compound  system  theory  remark  energy relative to the bulk wurtzite (P63mc) phase and free H2O at 0 K [meV per cation]  energy of the crystal that it was cut from relative to the bulk wurtzite (P63mc) phase [meV per cation]
unsupported (110) nanosheet of 10 cation layers taken from cubic rock-salt ZnO (Fm-3m)  2×2 cell, with 5 H2O taken up on each face per 51 Å² cell  r²SCAN on r²SCAN+rVV10 geometries  not checked against measurements  123.8  203.3